compound  space group  method  remark  alloy formation enthalpy from the I-42d parent compounds AgAlO2 and CuAlO2 [meV atom⁻¹]
CuAgAl2O4  I-4  vdW-DF2  doubtful: the cell and its end members may not have kept one structure  22.22